Computed values

HSE gives an In DB (neighbors: 2 As, 1 O) near the Al2O3/InAs(001) interface (In-terminated InAs) (0.7 Å into the InAs from interface 2, the lower cation-terminated (001) face of InAs against Al2O3, total charge +1, reaction: In-H + H on an anion → bare In + H2) (remark: one path at one site in one model; not checked against measurements) a ΔE of the initial state vs. lone neutral DB, free H2 and one hole at E_VBM(InAs) of -1.28 eV, an energy of the transition structure minus the summed energies of a lone neutral dangling bond, a gas-phase H2 molecule and a hole at the InAs VB maximum of -0.54 eV and a relative energy of the final state (zero = isolated neutral dangling bond + H2 gas + hole at E_V of InAs) of -0.63 eV.